First-principles data

Calculations on the reactant complex of the gas-phase reaction Hf(CH3O)(MeCp)2(CH3) + SiH3NHSiH3 → Hf(N(SiH3)2)(CH3O)(MeCp)2 + CH4 (singlet; second reactant: a molecular model of an imide bridge; surface modeled: silicon nitride) with ωB97X-D3(BJ) yield a d(H–C) for the bond formed by the reaction of 2.93 Å and a Mayer bond order (MBO) of the H–C bond created during the reaction of 0.00.

Calculations on the reactant complex of the gas-phase reaction Hf(MeCp)2(CH3)2 + HOSiH2OSiH2OH → Hf(OSiH2OSiH2OH)(MeCp)(CH3)2 + MeCpH (singlet; second reactant: a molecular model of a pair of neighbouring silanols; surface modeled: silica; MeCpH: 1-methylcyclopentadiene) with ωB97X-D3(BJ) yield a d(H–C) for the bond formed by the reaction of 2.40 Å and a Mayer bond order (MBO) of the H–C bond created during the reaction of 0.03.

With ωB97X-D3(BJ), we obtain for the product complex of the gas-phase protolysis MoCp(CO)2(NO) + N2H4 → Mo(NH2NH)(CO)2(NO) + CpH (multiplicity = 1) a d(H–C) for the bond formed by the reaction of 1.10 Å and a Mayer bond order (MBO) of the H–C bond created during the reaction of 0.92.

With ωB97X-D3(BJ), we obtain for the product complex of the gas-phase protolysis Ru(EtCp)(dmpd) + CH3OH → Ru(CH3O)(dmpd) + EtCpH (singlet; EtCpH: 1-ethylcyclopentadiene, dmpd: 2,4-dimethylpentadienyl) a d(H–C) for the bond formed by the reaction of 1.10 Å and a Mayer bond order (MBO) of the H–C bond created during the reaction of 0.92.

With ωB97X-D3(BJ), we obtain for the transition state of the gas-phase silylation Ni(CH2CHCH2)Cp + SiH2Cl2 → Ni(SiHCl2)Cp + CH3CHCH2 (on the singlet surface) a H-C distance (forming bond) of 1.65 Å and a Mayer bond order between the bond-forming H and C atoms of 0.24.

Calculations on the gas-phase reaction Ru(EtCp)(dmpd) + Si(OH)4 → Ru(OSi(OH)3)(dmpd) + EtCpH (second reactant: a molecular model of a silanol, in a model with no Si-H; surface modeled: silica; EtCpH: 1-ethylcyclopentadiene, dmpd: 2,4-dimethylpentadienyl) with ωB97X-D3(BJ) yield a r(H–C) for the bond formed in the second product of 1.11 Å and a H-C Mayer BO (bond formed, product 2) of 0.92.

Calculations on the gas-phase reaction Al(CH3)3 + SiF(OH)(OSiH3)2 → Al(OSiF(OSiH3)2)(CH3)2 + CH4 (second reactant: a molecular model of a silanol beside a fluoride; surface modeled: silica) with ωB97X-D3(BJ) yield a r(H–C) for the bond formed in the second product of 1.10 Å and a H-C Mayer BO (bond formed, product 2) of 1.00.

With ωB97X-D3(BJ), we obtain for the TS of the protolysis Al(CH₃)₂Cl(g) + N₂H₄(g) → Al(NH₂NH)(CH₃)Cl(g) + CH₄(g) (on the singlet surface) a H-C distance (forming bond) of 1.42 Å and a Mayer bond order between the bond-forming H and C atoms of 0.45.

Calculations on the gas-phase reaction CH3CH2OH + Si(CH3)(OSiH3)3 → CH4 + Si(OSiH3)3(OCH2CH3) (second reactant: a molecular model of a methyl; surface modeled: a low-k organosilicate) with ωB97X-D3(BJ) yield a r(H–C) for the bond formed in the first product of 1.10 Å, a Mayer bond order of the new H-C bond in the first product of 1.00, a r(Si–O) for the bond formed in the second product of 1.63 Å, a Si-O Mayer BO (bond formed, product 2) of 1.22 and a Hirshfeld charge of the reaction-site Si atom in the second product of 0.60 e.

Calculations on the transition state of the gas-phase protolysis Ru(EtCp)2 + HCOOH → Ru(EtCp)(HCOO) + EtCpH (singlet path; EtCpH: 1-ethylcyclopentadiene) with ωB97X-D3(BJ) yield a H-C distance (forming bond) of 1.14 Å and a Mayer bond order between the bond-forming H and C atoms of 0.81.

With ωB97X-D3(BJ), we obtain for the transition state of the gas-phase reaction Ru(C2H5)Cp(CO)2 + Si(NH2)4 → Ru(NHSi(NH2)3)Cp(CO)2 + C2H6 (singlet path; second reactant: a molecular model of an amino group; surface modeled: silicon nitride) (remark: another of the model's groups binds in the highest saddle, which may lie too low) a H-C distance (forming bond) of 1.40 Å and a Mayer bond order between the bond-forming H and C atoms of 0.46.

With ωB97X-D3(BJ), we obtain for the transition state of the gas-phase protolysis Ir(MeCp)(chd) + HCOOH → Ir(HCOO)(chd) + MeCpH (singlet path; MeCpH: 1-methylcyclopentadiene, chd: 1,3-cyclohexadiene) a H-C distance (forming bond) of 1.45 Å and a Mayer bond order between the bond-forming H and C atoms of 0.45.